Simulation summary

| crystal | symmetry | case | theory | remark | result |
|---|---|---|---|---|---|
| ZrTiN<sub>2</sub> | Cmmm | neutral missing nitrogen atom (VN) (site 2 of 4), 32-atom cell, chemical potentials of the pure elements | LDA | doubtful: it includes the strain energy of another functional's geometry | formation energy 3.6 eV |
| CSiO<sub>4</sub> | I4<sub>1</sub>md | phosphorus-for-oxygen substitution (PO) (1-fold site), 1/16 substitution | LDA | doubtful: it includes the strain energy of another functional's geometry | ΔE<sub>sub</sub> 6.7 eV |